Calculated properties

| formula | space group | method | 450 nm reflectance [%] | 550 nm reflectance [%] | 633 nm reflectance [%] | 650 nm reflectance [%] |
|---|---|---|---|---|---|---|
| F<sub>6</sub>SbSn | Fm-3m, No. 225 | r²SCAN | 5 | 6 | 1 | 0.0 |
| intermetallic Sr<sub>2</sub>MgIn<sub>3</sub> | Cm, No. 8 | r²SCAN | 60 | 60 | 61 | 62 |
| Pd4SnTe | Cmcm | r²SCAN | 49 | 53 | 59 | 61 |
| AgSb<sub>2</sub> (silver antimonide) | P-3m1, No. 164 | r²SCAN+rVV10 | 80 | 77 | 74 | 73 |
| NiRh2 | Immm | r²SCAN | 71 | 76 | 78 | 78 |
| SrCa2Cu9 | R-3m | r²SCAN | 54 | 59 | 69 | 72 |
| Ca<sub>4</sub>Bi<sub>2</sub>N (calcium bismuth nitride) | I4/mmm, No. 139 | r²SCAN+rVV10 | 27 | 18 | 11 | 9 |
| La<sub>4</sub>CoPdI<sub>2</sub> (lanthanum cobalt palladium iodide) | P2/m, No. 10 | r²SCAN+rVV10 | 38 | 35 | 32 | 32 |
| intermetallic MgZrZn<sub>6</sub> | Amm2, No. 38 | r²SCAN | 59 | 60 | 60 | 60 |
| intermetallic DyNiAl<sub>2</sub> | Cmcm, No. 63 | r²SCAN | 51 | 53 | 55 | 56 |
| Hf2Ga2Al | C2/m | r²SCAN | 48 | 50 | 52 | 52 |
| Ti2PdSi2 | P4/mbm | r²SCAN | 46 | 48 | 52 | 53 |
| intermetallic Sr<sub>3</sub>In<sub>7</sub>Ga<sub>2</sub> | Cmmm, No. 65 | r²SCAN | 61 | 64 | 62 | 62 |
| BiCSc<sub>4</sub>Sn | Cmcm, No. 63 | r²SCAN | 43 | 44 | 45 | 45 |
| VSe2 | C2/m | r²SCAN+rVV10 | 31 | 42 | 44 | 44 |
| intermetallic TaRhAu<sub>2</sub> | I-4m2, No. 119 | r²SCAN | 52 | 55 | 52 | 51 |
| intermetallic Y<sub>5</sub>CoAg<sub>2</sub> | Pbam, No. 55 | r²SCAN | 53 | 56 | 56 | 56 |
| intermetallic MgRhIn<sub>2</sub> | Cmcm, No. 63 | r²SCAN | 49 | 51 | 58 | 59 |
| C14 Laves phase LuRe<sub>2</sub> | - | r²SCAN | 56 | 62 | 65 | 64 |
| intermetallic LaYZnAl | F-43m, No. 216 | r²SCAN | 62 | 57 | 55 | 56 |
| intermetallic Mg<sub>4</sub>Pd<sub>2</sub>Ga<sub>3</sub> | C2/m, No. 12 | r²SCAN | 59 | 65 | 70 | 70 |
| CsCl-type IrYb | - | r²SCAN | 46 | 56 | 63 | 64 |
| intermetallic BaZnGa | C2/m, No. 12 | r²SCAN | 46 | 47 | 44 | 44 |
| intermetallic MgPt<sub>2</sub>Al<sub>5</sub> | Immm, No. 71 | r²SCAN | 57 | 61 | 63 | 64 |
| Y4RuCd | F-43m | r²SCAN | 59 | 58 | 51 | 50 |
| BaFGaSb | P4/nmm, No. 129 | r²SCAN+rVV10 | 31 | 44 | 36 | 34 |
| Sr<sub>2</sub>RhCu<sub>3</sub>As<sub>4</sub> (strontium rhodium copper arsenide) | P-4m2, No. 115 | r²SCAN | 34 | 42 | 53 | 54 |
| CaIrZnSi<sub>2</sub> (calcium iridium zinc silicide) | I-4m2, No. 119 | r²SCAN | 41 | 42 | 46 | 51 |
| intermetallic La<sub>6</sub>FeIn<sub>2</sub> | I4/mmm, No. 139 | r²SCAN | 54 | 57 | 54 | 55 |
| Ru<sub>2</sub>Se<sub>3</sub>Te | Pm, No. 6 | r²SCAN+rVV10 | 45 | 44 | 46 | 46 |
| UNiC2 | P4/nmm | r²SCAN | 48 | 49 | 53 | 54 |
| intermetallic La<sub>2</sub>Mg<sub>4</sub>PdPt | Amm2, No. 38 | r²SCAN | 56 | 62 | 62 | 62 |